First-principles data

| Crystal | System | Functional | Remark | Result |
|---|---|---|---|---|
| H3O⁺-assisted Si–O bond cleavage by H3PO4 in the low-k organosilicate cluster model Si(OSiH3)2(CH3)-OSiH3 in aqueous solution | explicit solvation by 3 extra waters, 1 molar etchant in preassociated form, direct channel, not via an adduct | ωB97M-V/SMD//B3LYP-D4 | this method missed its lab check | electronic part (gas phase) of the Gibbs activation barrier at 25 °C 11.5 kJ mol⁻¹; continuum solvation contribution to the Gibbs energy of activation at 25 °C -2.8 kJ mol⁻¹; zero-point vibrational energy (ZPVE) contribution to the Gibbs energy of activation at 25 °C 6.8 kJ mol⁻¹; thermal enthalpy term in the activation free energy at 25 °C -2.1 kJ mol⁻¹ |
| aqueous Si-C bond cleavage of SiF3-CH=CH2 by OH⁻ (cluster model of an as-deposited or plasma-treated low-k film) | 3 extra explicit H2O, [etchant] = 1 M, associative pathway | ωB97M-V/SMD//B3LYP-D4 | this method missed its lab check | electronic part (gas phase) of the Gibbs activation barrier at 25 °C 150.1 kJ mol⁻¹; continuum solvation contribution to the Gibbs energy of activation at 25 °C -14.4 kJ mol⁻¹; zero-point vibrational energy (ZPVE) contribution to the Gibbs energy of activation at 25 °C -11.1 kJ mol⁻¹; thermal enthalpy term in the activation free energy at 25 °C -4.2 kJ mol⁻¹; entropy term (-TΔS) of the free energy barrier at 25 °C 9.6 kJ mol⁻¹ |
| the aqueous cleavage of the Si-N bond of SiF3-NHBH2 (a cluster model of SiBN) by HF2⁻ | 3 further explicit waters, etchant at 1 mol/L, associative path | ωB97M-V/SMD//B3LYP-D4 | this method missed its lab check; ωB97M-V's Si-N barriers are far below those from measured etch rates | electronic part (gas phase) of the Gibbs activation barrier at 25 °C 99.8 kJ mol⁻¹; continuum solvation contribution to the Gibbs energy of activation at 25 °C -48.7 kJ mol⁻¹; zero-point vibrational energy (ZPVE) contribution to the Gibbs energy of activation at 25 °C 0.4 kJ mol⁻¹; thermal enthalpy term in the activation free energy at 25 °C 1.8 kJ mol⁻¹; entropy term (-TΔS) of the free energy barrier at 25 °C -3.8 kJ mol⁻¹ |
| the aqueous cleavage of the Si-N bond of SiF3-NHSiH3 (a cluster model of silicon nitride) by HF | 4 further explicit waters, etchant at 1 mol/L, associative path | ωB97M-V/SMD//B3LYP-D4 | this method missed its lab check; ωB97M-V's Si-N barriers are far below those from measured etch rates | electronic part (gas phase) of the Gibbs activation barrier at 25 °C 85.8 kJ mol⁻¹; continuum solvation contribution to the Gibbs energy of activation at 25 °C -29.2 kJ mol⁻¹; zero-point vibrational energy (ZPVE) contribution to the Gibbs energy of activation at 25 °C -8.4 kJ mol⁻¹; thermal enthalpy term in the activation free energy at 25 °C 0.1 kJ mol⁻¹; entropy term (-TΔS) of the free energy barrier at 25 °C -2.4 kJ mol⁻¹ |
| reaction in water of the H2F3⁻ anion with the silicon nitride model compound Si(NH2)2(OH)-N(SiH3)2 to break the Si–N bond | 3 extra explicit H2O, [etchant] = 1 M, associative pathway | ωB97M-V/SMD//B3LYP-D4 | this method missed its lab check; probably overstates the barrier, as another protonated group would leave first; ωB97M-V's Si-N barriers are far below those from measured etch rates | electronic part (gas phase) of the Gibbs activation barrier at 25 °C 158.7 kJ mol⁻¹; continuum solvation contribution to the Gibbs energy of activation at 25 °C -78.9 kJ mol⁻¹; zero-point vibrational energy (ZPVE) contribution to the Gibbs energy of activation at 25 °C -2.5 kJ mol⁻¹; thermal enthalpy term in the activation free energy at 25 °C -1.9 kJ mol⁻¹; entropy term (-TΔS) of the free energy barrier at 25 °C 4.7 kJ mol⁻¹ |
| aqueous H2O2/HF oxidation of the Si-H bond, with Si(SiH3)(OH)2-H as a cluster model of silicon | 3 extra waters included explicitly, relative to the preassociated etchant at 1 M, multistep oxidation path | ωB97M-V/SMD//B3LYP-D4 | this method missed its lab check; probably too high, as this functional overestimates saddles with a long O-O bond | electronic part (gas phase) of the Gibbs activation barrier at 25 °C 30.4 kJ mol⁻¹; continuum solvation contribution to the Gibbs energy of activation at 25 °C 33.0 kJ mol⁻¹; zero-point vibrational energy (ZPVE) contribution to the Gibbs energy of activation at 25 °C -1.7 kJ mol⁻¹; thermal enthalpy term in the activation free energy at 25 °C -2.7 kJ mol⁻¹; entropy term (-TΔS) of the free energy barrier at 25 °C 56.7 kJ mol⁻¹ |
| Si–Cl bond-breaking reaction of Si(SiH3)3–Cl, a cluster model for Si following halogen-based etching, with OH⁻(aq) | 1 extra explicit H2O, 1 M etchant, direct path, no adduct | ωB97M-V/SMD//B3LYP-D4 | this method missed its lab check; rough, as its top isn't a saddle; with so few waters the barrier may be far off | electronic part (gas phase) of the Gibbs activation barrier at 25 °C -84.8 kJ mol⁻¹; continuum solvation contribution to the Gibbs energy of activation at 25 °C 64.9 kJ mol⁻¹; zero-point vibrational energy (ZPVE) contribution to the Gibbs energy of activation at 25 °C 6.5 kJ mol⁻¹; thermal enthalpy term in the activation free energy at 25 °C 0.7 kJ mol⁻¹; entropy term (-TΔS) of the free energy barrier at 25 °C 41.2 kJ mol⁻¹ |
| the aqueous cleavage of the Si-N bond of SiF3-NHSiH3 (a cluster model of silicon nitride) by H3PO4 | 1 further explicit water, etchant at 1 mol/L, associative path | ωB97M-V/SMD//B3LYP-D4 | this method missed its lab check; ωB97M-V's Si-N barriers are far below those from measured etch rates | electronic part (gas phase) of the Gibbs activation barrier at 25 °C 35.8 kJ mol⁻¹; continuum solvation contribution to the Gibbs energy of activation at 25 °C 31.6 kJ mol⁻¹; zero-point vibrational energy (ZPVE) contribution to the Gibbs energy of activation at 25 °C -12.5 kJ mol⁻¹; thermal enthalpy term in the activation free energy at 25 °C 2.3 kJ mol⁻¹; entropy term (-TΔS) of the free energy barrier at 25 °C -6.7 kJ mol⁻¹ |
| wet-etch step in which HF in water breaks the Ga-As bond of the GaAs cluster model Ga(OH)2(H2O)-AsH2 | explicit solvation by 4 further H2O, 1 mol dm⁻³ etchant, mechanism in which the metal first coordinates the new ligand | ωB97M-V/SMD//B3LYP-D4 | this method missed its lab check; the metal has fewer neighbors than in many solids, so may react far more easily than its film; the metal may hold too few waters; ωB97M-V's barriers on metals are below measured ones | electronic part (gas phase) of the Gibbs activation barrier at 25 °C 124.0 kJ mol⁻¹; continuum solvation contribution to the Gibbs energy of activation at 25 °C -33.9 kJ mol⁻¹; zero-point vibrational energy (ZPVE) contribution to the Gibbs energy of activation at 25 °C -12.6 kJ mol⁻¹; thermal enthalpy term in the activation free energy at 25 °C -2.6 kJ mol⁻¹; entropy term (-TΔS) of the free energy barrier at 25 °C 6.6 kJ mol⁻¹ |
| wet-etch step in which HF in water breaks the Si-O bond of the SiO2 cluster model Si(OH)F2-OSiH3 | 4 extra explicit H2O, [etchant] = 1 M, associative pathway | ωB97M-V/SMD//B3LYP-D4 | this method missed its lab check | electronic part (gas phase) of the Gibbs activation barrier at 25 °C 6.6 kJ mol⁻¹; continuum solvation contribution to the Gibbs energy of activation at 25 °C -35.0 kJ mol⁻¹; zero-point vibrational energy (ZPVE) contribution to the Gibbs energy of activation at 25 °C 8.6 kJ mol⁻¹; thermal enthalpy term in the activation free energy at 25 °C -2.3 kJ mol⁻¹; entropy term (-TΔS) of the free energy barrier at 25 °C 59.7 kJ mol⁻¹ |
| aqueous Ge-O scission with F⁻ as the etching species (Ge(OH)3-OGe(OH)3 cluster for GeO2) | without additional explicit water molecules, etchant 1 mol L⁻¹, associative route | ωB97M-V/SMD//B3LYP-D4 | this method missed its lab check; the vibrations don't confirm a saddle; with so few waters the barrier may be far off | electronic part (gas phase) of the Gibbs activation barrier at 25 °C 59.4 kJ mol⁻¹; continuum solvation contribution to the Gibbs energy of activation at 25 °C 8.5 kJ mol⁻¹; zero-point vibrational energy (ZPVE) contribution to the Gibbs energy of activation at 25 °C -3.8 kJ mol⁻¹; thermal enthalpy term in the activation free energy at 25 °C -1.1 kJ mol⁻¹; entropy term (-TΔS) of the free energy barrier at 25 °C -0.2 kJ mol⁻¹ |
| aqueous hydrolytic cleavage of the Si–Si bond of SiH3–SiH3 by water, a molecular cluster model of silicon | pure water, 4 explicit water molecules added, via the associative pathway | ωB97M-V/SMD//B3LYP-D4 | this method missed its lab check | electronic part (gas phase) of the Gibbs activation barrier at 25 °C 139.2 kJ mol⁻¹; continuum solvation contribution to the Gibbs energy of activation at 25 °C -59.0 kJ mol⁻¹; zero-point vibrational energy (ZPVE) contribution to the Gibbs energy of activation at 25 °C 3.1 kJ mol⁻¹; thermal enthalpy term in the activation free energy at 25 °C -1.5 kJ mol⁻¹; entropy term (-TΔS) of the free energy barrier at 25 °C 45.2 kJ mol⁻¹ |
| the aqueous cleavage of the Si-O bond of Si(CF3)(OH)2-OSiH3 (a cluster model of a low-k film or a silane's monolayer) by water | 3 further explicit waters, in pure water, associative path | ωB97M-V/SMD//B3LYP-D4 | this method missed its lab check | electronic part (gas phase) of the Gibbs activation barrier at 25 °C -13.4 kJ mol⁻¹; continuum solvation contribution to the Gibbs energy of activation at 25 °C -10.5 kJ mol⁻¹; zero-point vibrational energy (ZPVE) contribution to the Gibbs energy of activation at 25 °C 13.7 kJ mol⁻¹; thermal enthalpy term in the activation free energy at 25 °C -5.2 kJ mol⁻¹; entropy term (-TΔS) of the free energy barrier at 25 °C 57.5 kJ mol⁻¹ |
| the aqueous oxidation of the Si-Si bond of SiH(SiH3)2-SiH3 (a cluster model of silicon) by HO2⁻ | no further explicit waters, etchant at 1 mol/L, multistep oxidation | ωB97M-V/SMD//B3LYP-D4 | this method missed its lab check; with so few waters the barrier may be far off | electronic part (gas phase) of the Gibbs activation barrier at 25 °C 28.0 kJ mol⁻¹; continuum solvation contribution to the Gibbs energy of activation at 25 °C 2.5 kJ mol⁻¹; zero-point vibrational energy (ZPVE) contribution to the Gibbs energy of activation at 25 °C -3.6 kJ mol⁻¹; thermal enthalpy term in the activation free energy at 25 °C -1.1 kJ mol⁻¹; entropy term (-TΔS) of the free energy barrier at 25 °C 1.8 kJ mol⁻¹ |
| OH⁻-induced cleavage of the Si-C bond of Si(OH)3-CF3 in water (cluster model of an as-deposited or plasma-treated low-k film) | 3 extra explicit H2O, [etchant] = 1 M, associative pathway | ωB97M-V/SMD//B3LYP-D4 | this method missed its lab check | electronic part (gas phase) of the Gibbs activation barrier at 25 °C 52.2 kJ mol⁻¹; continuum solvation contribution to the Gibbs energy of activation at 25 °C -4.1 kJ mol⁻¹; zero-point vibrational energy (ZPVE) contribution to the Gibbs energy of activation at 25 °C -4.9 kJ mol⁻¹; thermal enthalpy term in the activation free energy at 25 °C -4.6 kJ mol⁻¹; entropy term (-TΔS) of the free energy barrier at 25 °C 11.3 kJ mol⁻¹ |
| aq. H2O2 oxidation of GeH(OH)2-SiH3 (Ge-Si bond, SiGe cluster model) | stepwise oxidative pathway, 1 M etchant, 3 added explicit waters | ωB97M-V/SMD//B3LYP-D4 | this method missed its lab check; ωB97M-V's barriers for Ge and SiGe are far above those from measured etch rates | electronic part (gas phase) of the Gibbs activation barrier at 25 °C -38.7 kJ mol⁻¹; continuum solvation contribution to the Gibbs energy of activation at 25 °C 63.4 kJ mol⁻¹; zero-point vibrational energy (ZPVE) contribution to the Gibbs energy of activation at 25 °C 0.5 kJ mol⁻¹; thermal enthalpy term in the activation free energy at 25 °C -4.0 kJ mol⁻¹ |